First-principles data

Task: estimate the r²SCAN with semicore states result for an O atom (bonded to 3 In and 1 Zn at 2.01 to 2.28 Å) in amorphous In-Ga-Zn oxide (In:Ga:Zn = 3:1:2) (defect-free, quenched sample 4) (remark: such values missed their lab check; a learned potential made the glass).
Answer: electric quadrupole coupling constant C_Q of the O-17 nucleus -2.80 MHz